Simulation summary

Task: estimate the ωB97M-V without VV10//ωB97X-D3(BJ) result for gaseous Nb(tBu)F4 (name: (tert-butyl)tetrafluoroniobium) (remark: not checked against measurements).
Answer: isotropic static electronic polarizability 13.9 Å³

Q: What does ωB97M-V without VV10//ωB97X-D3(BJ) give for gaseous Ni(OH)(dmamp) (name: (1-dimethylamino-2-methyl-2-propoxo)(hydroxo)nickel) (remark: not checked against measurements)?
A: The isotropic static electronic polarizability is 17.2 Å³.